Sr3Au2Zn3 intermetallic (space group #63) / r²SCAN / electronic density of states at the Fermi level N(EF) 0.62 per eV per atom
Ir2TaIn (space group P4/mmm) / r²SCAN / electronic density of states at the Fermi level N(EF) 0.51 per eV per atom
CaLaNi4Sn2 intermetallic (space group #187) / r²SCAN / electronic density of states at the Fermi level N(EF) 0.62 per eV per atom
zirconium molybdenum indium carbide (Zr2Mo4In3C3) (space group #15) / r²SCAN / electronic density of states at the Fermi level N(EF) 0.50 per eV per atom
TaPt9Cu2 intermetallic (space group #123) / r²SCAN / electronic density of states at the Fermi level N(EF) 1.06 per eV per atom
La2MgZn4Al3 intermetallic (space group #115) / r²SCAN / electronic density of states at the Fermi level N(EF) 0.36 per eV per atom
Y3Ni2RhIn3 (space group P-62m) / r²SCAN / electronic density of states at the Fermi level N(EF) 0.94 per eV per atom
La3Ni7Ag2 intermetallic (space group #166) / r²SCAN / electronic density of states at the Fermi level N(EF) 0.60 per eV per atom
YPt4Al (space group Cmmm) / r²SCAN / electronic density of states at the Fermi level N(EF) 0.30 per eV per atom
Mg3IrPt2In3 intermetallic (space group #189) / r²SCAN / electronic density of states at the Fermi level N(EF) 0.34 per eV per atom
Ti3Fe4Zn intermetallic (space group #123) / r²SCAN / electronic density of states at the Fermi level N(EF) 0.50 per eV per atom
strontium nickel ruthenium oxide (Sr4NiRuO8) (space group #65) / r²SCAN+U / electronic density of states at the Fermi level N(EF) 0.079 per eV per atom
Mg2Pt2Al intermetallic (space group #15) / r²SCAN / electronic density of states at the Fermi level N(EF) 0.23 per eV per atom
americium tantalum oxide (AmTa4O11) (space group #182) / r²SCAN / electronic density of states at the Fermi level N(EF) 0.36 per eV per atom
gadolinium rhenium boride (Gd2Re3B6) (space group #15) / r²SCAN / electronic density of states at the Fermi level N(EF) 0.36 per eV per atom
CuAl2 (space group Pnma) / r²SCAN / electronic density of states at the Fermi level N(EF) 0.27 per eV per atom
lanthanum gallium silicide (La2Ga3Si) (space group #187) / r²SCAN / electronic density of states at the Fermi level N(EF) 0.37 per eV per atom
LaNiSiH (space group #129) / r²SCAN / electronic density of states at the Fermi level N(EF) 0.55 per eV per atom
Co5Ni4Pt (space group P1) / r²SCAN / electronic density of states at the Fermi level N(EF) 0.89 per eV per atom
YPtGa2 intermetallic (space group #63) / r²SCAN / electronic density of states at the Fermi level N(EF) 0.35 per eV per atom
LaAgGa intermetallic (space group #12) / r²SCAN / electronic density of states at the Fermi level N(EF) 0.56 per eV per atom
manganese vanadium telluride (Mn2V3Te8) (space group #12) / r²SCAN+rVV10 / electronic density of states at the Fermi level N(EF) 0.46 per eV per atom
SrMg3In2 intermetallic (space group #12) / r²SCAN / electronic density of states at the Fermi level N(EF) 0.37 per eV per atom
Y3AsS2 (space group #71) / r²SCAN / electronic density of states at the Fermi level N(EF) 0.38 per eV per atom
Ru3IrGa4 intermetallic (space group #47) / r²SCAN / electronic density of states at the Fermi level N(EF) 0.69 per eV per atom
Cs3Ni2Cl8 (space group C2) / r²SCAN+U+rVV10 / electronic density of states at the Fermi level N(EF) 0.36 per eV per atom
CoNi3Rh2 intermetallic (space group #12) / r²SCAN / electronic density of states at the Fermi level N(EF) 1.01 per eV per atom
Ag2Au8Al3 intermetallic (space group #65) / r²SCAN / electronic density of states at the Fermi level N(EF) 0.30 per eV per atom
titanium palladium aluminum carbide (Ti3PdAl2C) (space group #227) / r²SCAN / electronic density of states at the Fermi level N(EF) 0.91 per eV per atom
iron cobalt germanide (FeCoGe4) (space group #140) / r²SCAN / electronic density of states at the Fermi level N(EF) 0.37 per eV per atom
Pd2PtCu3 intermetallic (space group #65) / r²SCAN / electronic density of states at the Fermi level N(EF) 0.55 per eV per atom
magnesium copper antimonide (MgCu4Sb) (space group #216) / r²SCAN / electronic density of states at the Fermi level N(EF) 0.33 per eV per atom